First-principles data

formula	case	functional	defect bond length d_Li-C from a single-k-point calculation in the 64-site supercell [Å]	mean bond length d_C–Ga from the defect C to its 4 nearest Ga atoms (64-atom host supercell, 1×1×1 k-mesh) [Å]	total spin moment m_spin [μB]
GaAs	carbon–lithium complex (C_As–Liᵢ), trigonal C_3v center, charge q = 0	r2SCAN meta-GGA	2.253	2.098	0